DFT results

Q: What does r²SCAN shifted to the HSE06 gap give for orthorhombic CdTiO3 (Pmc2_1, No. 26)?
A: The direct optical absorption onset E_onset at 1 μm⁻¹ is 4.16 eV, the calculated onset energy in excess of the band gap E_g is 0.19 eV, the direct optical absorption onset E_onset at 10 μm⁻¹ is 4.33 eV, the absorption coefficient at 589 nm from direct transitions is 0.00 per μm and the ideal solar cell efficiency for a 0.5 μm thick absorber with direct absorption only is 0.0 %.

Q: What does r²SCAN shifted to the HSE06 gap give for monoclinic Ba3WO6 (P2_1/c, No. 14)?
A: The direct optical absorption onset E_onset at 1 μm⁻¹ is 4.69 eV, the calculated onset energy in excess of the band gap E_g is 0.42 eV, the direct optical absorption onset E_onset at 10 μm⁻¹ is 5.03 eV, the absorption coefficient at 589 nm from direct transitions is 0.00 per μm and the ideal solar cell efficiency for a 0.5 μm thick absorber with direct absorption only is 0.0 %.

Q: What does r²SCAN+U shifted to the HSE06 gap give for triclinic BiMnO(AsO4) (P-1, No. 2)?
A: The direct optical absorption onset E_onset at 1 μm⁻¹ is 3.63 eV, the calculated onset energy in excess of the band gap E_g is 0.01 eV, the direct optical absorption onset E_onset at 10 μm⁻¹ is 4.85 eV, the absorption coefficient at 589 nm from direct transitions is 0.00 per μm and the ideal solar cell efficiency for a 0.5 μm thick absorber with direct absorption only is 0.7 %.

Q: What does r²SCAN+U shifted to the HSE06 gap give for monoclinic SrNiF5 (P2_1/c, No. 14)?
A: The direct optical absorption onset E_onset at 1 μm⁻¹ is 4.01 eV, the calculated onset energy in excess of the band gap E_g is 0.07 eV, the direct optical absorption onset E_onset at 10 μm⁻¹ is 4.95 eV, the absorption coefficient at 589 nm from direct transitions is 0.00 per μm and the ideal solar cell efficiency for a 0.5 μm thick absorber with direct absorption only is 0.0 %.

Task: estimate the r²SCAN shifted to the HSE06 gap result for rhombohedral Sr3W2O9 (R-3c, No. 167).
Answer: direct optical absorption onset E_onset at 1 μm⁻¹ 5.18 eV, calculated onset energy in excess of the band gap E_g 0.24 eV, direct optical absorption onset E_onset at 10 μm⁻¹ 5.43 eV, absorption coefficient at 589 nm from direct transitions 0.00 per μm and ideal solar cell efficiency for a 0.5 μm thick absorber with direct absorption only 0.0 %

Q: What does r²SCAN shifted to the HSE06 gap+SOC give for Cs4AuBrF2 (I4/mmm)?
A: The direct optical absorption onset E_onset at 1 μm⁻¹ is 3.26 eV, the calculated onset energy in excess of the band gap E_g is 0.06 eV, the direct optical absorption onset E_onset at 10 μm⁻¹ is 3.82 eV, the absorption coefficient at 589 nm from direct transitions is 0.00 per μm and the ideal solar cell efficiency for a 0.5 μm thick absorber with direct absorption only is 2.4 %.

Task: estimate the r²SCAN+rVV10 shifted to the HSE06 gap result for triclinic C6H12N2O3 (P-1, No. 2).
Answer: direct optical absorption onset E_onset at 1 μm⁻¹ 6.21 eV, calculated onset energy in excess of the band gap E_g 0.09 eV, direct optical absorption onset E_onset at 10 μm⁻¹ 6.28 eV, absorption coefficient at 589 nm from direct transitions 0.00 per μm and ideal solar cell efficiency for a 0.5 μm thick absorber with direct absorption only 0.0 %

Q: What does r²SCAN shifted to the HSE06 gap give for triclinic Ag2PdSnF8 (P-1, No. 2)?
A: The direct optical absorption onset E_onset at 1 μm⁻¹ is 3.03 eV, the calculated onset energy in excess of the band gap E_g is 0.05 eV, the direct optical absorption onset E_onset at 10 μm⁻¹ is 3.51 eV, the absorption coefficient at 589 nm from direct transitions is 0.00 per μm and the ideal solar cell efficiency for a 0.5 μm thick absorber with direct absorption only is 4.1 %.

Q: What does r²SCAN+rVV10 shifted to the HSE06 gap give for Ba3PbCl8 (I4/mmm)?
A: The direct optical absorption onset E_onset at 1 μm⁻¹ is 5.76 eV, the calculated onset energy in excess of the band gap E_g is 0.27 eV, the direct optical absorption onset E_onset at 10 μm⁻¹ is 5.79 eV, the absorption coefficient at 589 nm from direct transitions is 0.00 per μm and the ideal solar cell efficiency for a 0.5 μm thick absorber with direct absorption only is 0.0 %.

Q: What does r²SCAN+rVV10 shifted to the HSE06 gap give for C15H10N2OS (P-1)?
A: The direct optical absorption onset E_onset at 1 μm⁻¹ is 3.04 eV, the calculated onset energy in excess of the band gap E_g is 0.12 eV, the direct optical absorption onset E_onset at 10 μm⁻¹ is 3.07 eV, the absorption coefficient at 589 nm from direct transitions is 0.00 per μm and the ideal solar cell efficiency for a 0.5 μm thick absorber with direct absorption only is 4.0 %.

Task: estimate the r²SCAN+rVV10 shifted to the HSE06 gap result for monoclinic C12H9FN2O (Cc, No. 9).
Answer: direct optical absorption onset E_onset at 1 μm⁻¹ 3.96 eV, calculated onset energy in excess of the band gap E_g 0.01 eV, direct optical absorption onset E_onset at 10 μm⁻¹ 3.97 eV, absorption coefficient at 589 nm from direct transitions 0.00 per μm and ideal solar cell efficiency for a 0.5 μm thick absorber with direct absorption only 0.0 %

Task: estimate the r²SCAN+rVV10 shifted to the HSE06 gap result for monoclinic NaHIBr (Cm, No. 8).
Answer: direct optical absorption onset E_onset at 1 μm⁻¹ 4.81 eV, calculated onset energy in excess of the band gap E_g 0.08 eV, direct optical absorption onset E_onset at 10 μm⁻¹ 5.07 eV, absorption coefficient at 589 nm from direct transitions 0.00 per μm and ideal solar cell efficiency for a 0.5 μm thick absorber with direct absorption only 0.0 %

Task: estimate the r²SCAN+U shifted to the HSE06 gap result for Li4CrTaO6 (C2).
Answer: direct optical absorption onset E_onset at 1 μm⁻¹ 5.02 eV, calculated onset energy in excess of the band gap E_g 0.16 eV, direct optical absorption onset E_onset at 10 μm⁻¹ 5.15 eV, absorption coefficient at 589 nm from direct transitions 0.00 per μm and ideal solar cell efficiency for a 0.5 μm thick absorber with direct absorption only 0.0 %

Q: What does r²SCAN shifted to the HSE06 gap give for trigonal Sr4Ru2O9 (P321, No. 150)?
A: The direct optical absorption onset E_onset at 1 μm⁻¹ is 2.76 eV, the calculated onset energy in excess of the band gap E_g is 0.02 eV, the direct optical absorption onset E_onset at 10 μm⁻¹ is 2.92 eV, the absorption coefficient at 589 nm from direct transitions is 0.00 per μm and the ideal solar cell efficiency for a 0.5 μm thick absorber with direct absorption only is 7.1 %.

Q: What does r²SCAN shifted to the HSE06 gap give for monoclinic Sr2In2O5 (C2/m, No. 12)?
A: The direct optical absorption onset E_onset at 1 μm⁻¹ is 3.53 eV, the calculated onset energy in excess of the band gap E_g is 0.50 eV, the direct optical absorption onset E_onset at 10 μm⁻¹ is 4.32 eV, the absorption coefficient at 589 nm from direct transitions is 0.00 per μm and the ideal solar cell efficiency for a 0.5 μm thick absorber with direct absorption only is 1.0 %.

Task: estimate the r²SCAN shifted to the HSE06 gap result for monoclinic Na3Ho2ErS6 (C2/m, No. 12) (remark: 4f levels left out).
Answer: direct optical absorption onset E_onset at 1 μm⁻¹ 4.09 eV, calculated onset energy in excess of the band gap E_g 0.86 eV, direct optical absorption onset E_onset at 10 μm⁻¹ 4.15 eV, absorption coefficient at 589 nm from direct transitions 0.00 per μm and ideal solar cell efficiency for a 0.5 μm thick absorber with direct absorption only 0.0 %